MgTi2O4 (Fd-3m), -2.4% uniaxial strain along [111]; PBEsol; volume: 10.6 Å³/atom
Ta5Pb (Cmmm, no. 65); PBEsol; volume: 18.4 Å³/atom